First-principles data

DFT-r2SCAN gives the (11-20) surface plane of Co₃Pd₃Ni in R3m (t_film = 6.5 Å) a density of states within about 0.2 eV of the Fermi level of 0.751 states/eV per atom, a spin polarisation near the Fermi level of -56.43 % and a largest spin moment on one atom of 2.166 μB.
DFT-HSE06 predicts that Nb₂Zr₂B₃ in C2/m has a computed band gap of 0.00 eV.
DFT-r2SCAN predicts that a silicon-on-carbon substitution (next to 6 V) in Ta₂Nb₂V₃C₇ in R-3m (x_Si = 14.3%) has a density of states within about 0.4 eV of the Fermi level of 0.551 states/eV per atom.
DFT (LDA) predicts that the (110) surface plane of HfMnIrRh in F-43m (t_film = 4.4 Å) (remark: doubtful: it includes the strain energy of another functional's geometry) has a surface energy of 2.48 J/m2.